At the HSE06 hybrid DFT level, an O vacancy defect neighboring a Ga-on-Zn antisite defect in InGaZnO₄ (IGZO) in No. 10 (with its cations ordered, on the O site with 2 Ga + 2 Zn neighbours at a mean 1.99 Å, net spin 1 μB at charge +2 and 0 μB at charge +1, in a metastable form at charge +2) (remark: one charge is never the lowest (negative U); the pair isn't bound at some charges; from an extrapolated curve; such barriers missed their lab check, and real ones can be far lower) shows an electron capture barrier E_b (classical, CCD, initial charge state q = +2) of 0.02 eV. At the HISS level, substitutional Ir on the Hf site in m-hafnium oxide (net spin 1 μB at charge -4 and 0 μB at charge -5, in a metastable form at charge -4) (remark: it has rearranged away from the named sites; one charge is never the lowest (negative U); an unsure charge correction; such barriers missed their lab check, and real ones can be far lower) shows an electron capture barrier E_b (classical, CCD, initial charge state q = -4) of 0.01 eV and an E_b (Marcus), electron capture, q = -4 of 0.00 eV. At the HISS level, substitutional Br on the O site in low quartz (silica) (net spin 1 μB at charge 0 and 0 μB at charge -1) (remark: such barriers missed their lab check, and real ones can be far lower) shows an electron capture barrier E_b (classical, CCD, initial charge state q = 0) of 0.06 eV, an E_b (Marcus), electron capture, q = 0 of 0.00 eV and an E_b (Marcus), hole capture, q = -1 of 1.81 eV. According to DD-r2SCAN, a divacancy (V2) in c-silicon (net spin 0 μB at charge 0 and 1 μB at charge -1) (remark: may be a broken-symmetry spin state; the spin is unsure; from an extrapolated curve; such barriers missed their lab check, and real ones can be far lower) has an E_b,p (classical, CC diagram, q = -1 before capture) of 0.51 eV.